Computed values

We ran r2SCAN on AuAgPdCa (I-4m2, No. 119) and found that its ε_2 at 3 eV excluding the intraband (Drude) term is 10 and its ε_2 at 5 eV excluding the intraband (Drude) term is 5.8.